Task: estimate the GGA-PBEsol result for Ag2TaNbO6 (R-3) (+2% uniaxial strain along [0001]).
Answer: effective mass of electrons 0.44 m₀

Q: What does r²SCAN give for Ba₃ZrHf₂O₉ (P3̄m1)?
A: The effective mass of electrons is 0.51 m₀.

Q: What does optB86b-vdW give for ScSi₂TaO₈ (I4̄m2) (uniaxial [001] strain of -1%)?
A: The effective mass of electrons is 1.88 m₀.

Q: What does r2SCAN+D3(BJ) give for BaSrTi2O6 (P4/mmm) (+1% uniaxial strain along [001], other dimensions held)?
A: The effective mass of electrons is 0.62 m₀.

Q: What does rev-vdW-DF2 give for Al₂B₂N₃As (Pmm2) (P = 4 GPa)?
A: The effective mass of electrons is 0.24 m₀.

Task: estimate the SCAN result for Na₂BiSbO₆ (R3).
Answer: effective mass of electrons 0.44 m₀

Q: What does GGA-PBE give for ordered Cd₀.₅Zn₀.₅WO₄ (P2)?
A: The effective mass of electrons is 1.65 m₀.

Q: What does GGA-PBE give for Pb₃HfZr₂O₉ (P4/mmm) (remark: doubtful)?
A: The effective mass of electrons is 0.28 m₀.

Q: What does optB88-vdW give for PbCdTe2 (R3m)?
A: The effective mass of electrons is 0.32 m₀.

Q: What does LDA give for ordered Zr₀.₅Ti₀.₅O₂ (P2₁) (uniaxial [010] strain of -3%) (remark: doubtful)?
A: The effective mass of electrons is 2.34 m₀.

Q: What does GGA-PBE give for Si₂CO₆ (C222)?
A: The effective mass of electrons is 0.55 m₀.

Q: What does GGA-PBEsol give for Mg7S4Se3 (R3m)?
A: The effective mass of electrons is 0.23 m₀.

Task: estimate the r²SCAN result for a sheet of W2Mo2Se3STe4.
Answer: effective mass of electrons 0.50 m₀

Task: estimate the GGA-PBE result for GaBP₂ (P4̄m2).
Answer: effective mass of electrons 0.26 m₀

Q: What does LDA give for Mg₆O₅S (P2/m) (uniaxial [010] strain of -2.25%)?
A: The effective mass of electrons is 0.31 m₀.

Q: What does GGA-PBEsol give for In₃Ga₂AlP₆ (C222)?
A: The effective mass of electrons is 0.11 m₀.